Calculated properties

[r2SCAN+rVV10] glassy MgAl2O4, reaction Mg-O + HF → Mg-F + H-O of one molecule with one Mg-O bond, one 2.2 Å bond taken as typical, Mg (attacked, 5 O neighbours) and O (leaving, 2 Al and 2 Mg neighbours at 90°, 95° and 106° to the bond), once reacted (remark: a learned potential made the glass; other bonds change too; the molecule falls apart with no barrier): net Bader charge of the magnesium atom under attack = 1.69 e, net atomic charge of the leaving O from Bader analysis = -1.49 e, Bader charge on the F atom of the molecule = -0.91 e, Bader charge q(H) of the transferred atom = 0.62 e